{"compound": "intermetallic Ca3HfPd4", "space_group": "#123", "method": "r2SCAN", "mean Bader basin volume (Ca) [Å³]": 13.7, "mean Bader basin volume (Hf) [Å³]": 14.2, "mean Bader basin volume (Pd) [Å³]": 27.8}
{"compound": "TiFe6Al6", "space_group": "Immm", "method": "r2SCAN", "field gradient Vzz (Ti) [×10²¹ V/m²]": -2.67, "field gradient's asymmetry (Ti)": 0.21, "quadrupole coupling size (Ti) [MHz]": 16.0, "highest NQR line (Ti) [MHz]": 3.40}
{"compound": "lithium actinium beryllium hydride LiAcBe2H8", "space_group": "#147", "method": "r2SCAN with spin–orbit coupling", "valence spin splitting [meV]": 0.00, "valence spin splitting coefficient α [eV Å]": 0.00, "conduction spin splitting [meV]": 0.00, "conduction spin splitting coefficient α [eV Å]": 0.00}
{"compound": "thallium lanthanum cerium telluride Tl3La2CeTe6", "space_group": "#12", "method": "r2SCAN+rVV10", "field gradient Vzz (La) [×10²¹ V/m²]": 1.19, "field gradient's asymmetry (La)": 0.07, "quadrupole coupling size (La) [MHz]": 5.93, "highest NQR line (La) [MHz]": 1.27}
{"compound": "Sr2IrAu3Sn4", "space_group": "P-4m2", "system": "119Sn Mössbauer spectrum", "method": "r2SCAN", "mean isomer shift against CaSnO3 or SnO2 [mm/s]": 1.90}
{"compound": "intermetallic Y4TiIr5", "space_group": "#123", "method": "r2SCAN", "formation energy [eV per atom]": -0.84}
{"compound": "intermetallic Mn2FePd5", "space_group": "#139", "method": "r2SCAN", "nearest neighbours (Fe–Pd) [Å]": 2.71, "nearest neighbours (Mn–Pd) [Å]": 2.71, "nearest neighbours (Pd–Pd) [Å]": 2.71}
{"compound": "intermetallic HfPd5Pt6", "space_group": "#10", "method": "r2SCAN", "unscreened plasma energy of free electrons [eV]": 4.89, "least unscreened plasma energy over polarisations [eV]": 4.26, "plasmonic quality −ε1/ε2 at 633 nm": 0.62, "sunlight absorbed by an opaque piece [%]": 28, "daylight through a 10 nm film [%]": 20, "width of hyperbolic range [eV]": 0.00}